When HfO6Sc2Sr (P-3m1) is calculated with GGA-PBEsol, the shear modulus (Hill average) is 50.73 GPa, the Young's modulus (Hill average) is 137.0 GPa, the elastic constant C11 is 212.3 GPa, the elastic constant C12 is 110.4 GPa and the elastic constant C13 is 119.3 GPa.